Simulation summary

Sn_Ga + F near the interface of amorphous HfO2 on amorphous InGaZnO4, in the amorphous InGaZnO4, 2.9 Å away from interface 1 / HSE06 (remark: one site in one model; shallow levels aren't counted; its depth differs with its charge) / stable charge across the gap of amorphous InGaZnO4: 0.00 e
C_O + H near the interface of amorphous Al2O3 on amorphous InGaZnO4, in the amorphous InGaZnO4, 6.3 Å away from interface 2 / HISS (remark: one site in one model; shallow levels aren't counted; the passivant doesn't stay bonded at the defect; the defect moves or rebonds away from this site; its depth differs with its charge) / stable charge across the gap of amorphous InGaZnO4: 7 e
Zn_i near the amorphous SiO2/amorphous InGaZnO4 interface, model 2, 3.9 Å into the amorphous SiO2 from interface 2, bonded to 3 O at charge +2, unbonded at charge 0 / TASK (remark: one site in one model; shallow levels aren't counted; its depth differs with its charge) / stable charge across the gap of amorphous InGaZnO4: 2 e